Simulation summary

We ran PBE0-D3(BJ)/SMD//B3LYP-D4 with 12 explicit outer waters on the acid–base equilibrium [InCl(H2O)5]²⁺ ⇌ H⁺ + [InCl(OH)(H2O)4]⁺ in aqueous medium (remark: the same calculation in ωB97M-V/SMD missed its lab check; the method's mean absolute error on like measurements is 2.2 log units) and found that its pKa at 25 °C is 2.2.
When H⁺ release from [Zn(C3H4N2)(H2O)5]²⁺ yielding [Zn(C3H4N2)(OH)(H2O)3]⁺ + H2O in water (ligand, in any protonation state: pyrazole) is calculated with r²SCAN-D4/SMD//B3LYP-D4 with 12 explicit outer waters (remark: the same calculation in ωB97M-V/SMD missed its lab check; the method's mean absolute error on like measurements is 2.6 log units), the pKa at 25 °C is 5.6.
We ran PBE0-D3(BJ)/SMD//B3LYP-D4 with 12 explicit outer waters on CH3N5(aq) ⇌ H⁺(aq) + CH2N5⁻(aq) (ligand, in any protonation state: 5-aminotetrazolate) (remark: the method's mean absolute error on like measurements is 1.6 log units) and found that its pKa at 25 °C is 5.6.
When the aqueous-phase reaction AlF3(H2O)3 → AlF3(OH)⁻ + 2 H2O + H⁺ is calculated with ωB97M-V/C-PCM//B3LYP-D4 with no outer waters and a literature proton hydration energy (remark: the same calculation in ωB97M-V/SMD missed its lab check), the pKa at 25 °C is -1.5.